SrNiSnGe₂ in I4mm, No. 107 / MACE-MPA-0 (machine-learned potential) / bulk elastic modulus: 69 GPa
Sc₃PTe₂ in I4/mmm, No. 139 / r2SCAN / C33: 65.51 GPa / C44: 32.95 GPa / isotropic Poisson ratio (VRH): 0.235 / longitudinal wave speed cL in a polycrystal: 4.772 km/s / shear sound speed (polycrystalline): 2.810 km/s / θD from the mean sound velocity: 323.6 K
InGaAlN₃ in P3m1, No. 156 / PBEsol (remark: doubtful) / average high-frequency dielectric constant: 6.798 / mean κ_lat (T = 300 K): 63.42 W m⁻¹ K⁻¹ / κ_lat ⊥ c at 300 K: 75.19 W m⁻¹ K⁻¹ / lattice thermal conductivity in the c direction at 300 K: 39.87 W m⁻¹ K⁻¹ / average κL at 300 K (isotopically pure): 65.06 W m⁻¹ K⁻¹ / orientationally averaged refractive index in the long-wavelength limit: 2.607
chromatite (calcium chromate(VI)), at 2.5 GPa / PBEsol / arithmetic mean of the Voigt and Reuss shear moduli: 29.52 GPa / Young's modulus E in the Hill approximation: 80.03 GPa / C11: 172.4 GPa / C12: 32.40 GPa / C13: 55.58 GPa
HfFeIrGa in F-43m, No. 216 / MACE-MPA-0 (machine-learned potential) / lowest Γ-point phonon frequency excluding acoustic modes (imaginary reported as negative): 150.8 cm-1
LiBeP in P4/nmm, No. 129, ε_[001] = +0.75%, uniaxial / mBJ / effective mass of electrons: 0.35 m_e
Li₂Ba₂SbBi in P-6m2, No. 187 / SevenNet-l3i5 (machine-learned potential) / cell volume per atom: 32.7 Å3/atom
MgHgZn2Se4 in P-4m2, -3% biaxial strain in the (001) plane / PBEsol (remark: without LO-TO splitting) / top zone-centre optical mode: 331 cm-1
AuCrO2 in P63/mmc / MACE-MPA-0 (machine-learned potential) (remark: not the ground state) / lowest Γ-point phonon frequency excluding acoustic modes (imaginary reported as negative): 59.47 cm-1
DyWO₄ in Cmmm, No. 65 / HSE06 (remark: doubtful) / calculated VBM–CBM gap: 1.81 eV
CdHgSe₂ in P-4m2, No. 115 / PET-MAD-S 1.6 (machine-learned potential) / mean κ_lat (T = 300 K): 0.720 W m⁻¹ K⁻¹ / κ_lat ⊥ c at 300 K: 0.777 W m⁻¹ K⁻¹ / lattice thermal conductivity in the c direction at 300 K: 0.606 W m⁻¹ K⁻¹ / average κL at 300 K (isotopically pure): 0.723 W m⁻¹ K⁻¹
HfNi₂Si₂ in I4/mmm, No. 139 / BLYP / E_f: -0.57 eV/atom
calcium metatantalate (CaTa₂O₆) in Imm2, No. 44 / r2SCAN / E_f: -3.21 eV/atom
Ta₂NbV₃Mn₆ in Cmmm, No. 65, (010)-plane biaxial strain: +1% / r2SCAN / density of states N(E) averaged over approximately EF ± 0.4 eV: 0.362 states/eV per atom / energy relative to the unstrained structure: 3.452 meV per atom / average in-plane normal stress (+ tensile, − compressive): 4.016 GPa
Pt₃Se₄TeS in Cm, No. 8 / r²SCAN+D3(BJ) / cell volume per atom: 21.1 Å3/atom
gamma-TiCu in P4/nmm, +3% shear strain between [100] and [001] / HSE06 / calculated VBM–CBM gap: 0.00 eV